With BEEF-vdW on rev-vdW-DF2 geometries, we obtain for an ordered monolayer of the carboxylic acid C7H6O2 (R-COOH → RCOO* + H*, R = phenyl, H* on a surface anion) on clean AlN(10-10) surface (remark: this kind of calculation missed its lab check) a packing density with the lowest energy per molecule (out of 2.59, 3.24 and 4.32) of 3.24 molecules/nm². Calculations on an ordered monolayer of the phosphonic acid C7H9O3P (R-PO(OH)2 → RPO3H* + ½ H2, R = benzyl) on bare Ir(111) surface with BEEF-vdW on rev-vdW-DF2 geometries (remark: this kind of calculation missed its lab check) yield a packing density with the lowest energy per molecule (out of 3.93, 4.49 and 5.24) of 3.93 molecules/nm².